First-principles data

We ran RPBE//rev-vdW-DF2 on Ti7Cl16 (space group No. 58) (remark: open d shells are described poorly without a U; only collinear orders in a small cell were searched) and found that its total magnetization per formula unit is 0.00 Bohr magnetons and its largest site-resolved magnetic moment is 1.38 Bohr magnetons.